Simulation summary

Pb4Cd3S5Te2 in P1, neutral Te_Pb center (site 2 of 4), 28 atoms/cell | DD-PBE0 | calculated max. energy gap near EF 0.763 eV | calculated energy gap between occupied and unoccupied states 0.763 eV
CdZnIn4O8 in R3m, neutral H interstitial, 28-atom cell | r2SCAN | calculated max. energy gap near EF 0.861 eV | calculated energy gap between occupied and unoccupied states 0.000 eV
Ba3CrO5 in I4/mcm, neutral V_O center (next to 6 Ba), 36 atoms/cell | r2SCAN | calculated max. energy gap near EF 0.573 eV | calculated energy gap between occupied and unoccupied states 0.000 eV
ordered PbS0.75Se0.25 in P-1 | HSE06 | calculated max. energy gap near EF 0.861 eV | calculated energy gap between occupied and unoccupied states 0.861 eV